Task: estimate the HSE06 (relaxed in HSE06) result for an interstitial N2 molecule in amorphous Ga-Zn oxide (Ga:Zn = 1:1) (Fermi level at the conduction band minimum, against N2 gas) (remark: a learned potential made the glass; not checked against measurements; without dispersion).
Answer: standard deviation among sites neighboring voids of the formation energy of the defect with charge 0 0.30 eV

Q: What does HSE06 (relaxed in HSE06) give for one excess H2O in molecular or dissociated (2 OH) form in a-InGaZnO (In/Ga/Zn = 1/1/4) (Fermi level at the conduction band minimum, against water vapour) (remark: a learned potential made the glass; not checked against measurements, and a related check on crystals missed; without dispersion)?
A: The standard deviation over sites beside voids of the formation energy, charge 0, intact molecule is 0.34 eV.